EAM (force field) gives orthorhombic Ag4Al in Immm (at 10 GPa) (remark: without LO-TO splitting) an ω_max(Γ) of 281 cm^-1.
HSE06 predicts that CaAg2In in Fm-3m (at 3 GPa) (remark: without LO-TO splitting) has an ω_max(Γ) of 210 cm^-1.
LDA predicts that YFCl2 in P63/mmc (remark: without LO-TO splitting) has an ω_max(Γ) of 419 cm^-1.
r²SCAN+rVV10 gives monoclinic TlNbOBr4 in C2 (+5.4% shear strain between [010] and [100]) (remark: without LO-TO splitting) an ω_max(Γ) of 697 cm^-1.
r2SCAN predicts that monoclinic HfTiRuPtSb2 in Cc (remark: without LO-TO splitting) has an ω_max(Γ) of 255 cm^-1.
PBEsol predicts that trigonal HgSnSe in P3m1 (remark: without LO-TO splitting) has an ω_max(Γ) of 134 cm^-1.
MACE-MPA-0 (machine-learned potential) predicts that Co2Zn2Si in P-3m1 (remark: without LO-TO splitting) has an ω_max(Γ) of 363 cm^-1.
PBEsol predicts that trigonal Ti2MoC2Si in P3m1 (remark: without LO-TO splitting) has an ω_max(Γ) of 691 cm^-1.
PBEsol gives trigonal Li2SnF6 in P-31m (remark: without LO-TO splitting) an ω_max(Γ) of 550 cm^-1.
MACE-MPA-0 (machine-learned potential) gives trigonal In4Bi in P-3m1 (+0.8% uniaxial strain along [1-100]) (remark: without LO-TO splitting) an ω_max(Γ) of 89 cm^-1.
PET-OMat-S (machine-learned potential) gives tetragonal ordered Sr0.8Ca0.2Te in I4/mmm (remark: without LO-TO splitting) an ω_max(Γ) of 166 cm^-1.
PBEsol gives Sn5Se3Te2 in C2/m (remark: without LO-TO splitting) an ω_max(Γ) of 130 cm^-1.
PET-OMat-S (machine-learned potential) predicts that monoclinic SrCaMgS3 in C2/c (on the lattice of SrCaMgSe3) (remark: without LO-TO splitting) has an ω_max(Γ) of 246 cm^-1.
HSE06 predicts that cubic ZnNbCu4 in F-43m (remark: without LO-TO splitting) has an ω_max(Γ) of 355 cm^-1.
r2SCAN gives tetragonal CdPbAs2 in P-4m2 (remark: without LO-TO splitting) an ω_max(Γ) of 194 cm^-1.
r2SCAN gives trigonal AgAlSe2 in P3m1 (on the lattice of AgAlS2) (remark: without LO-TO splitting) an ω_max(Γ) of 428 cm^-1.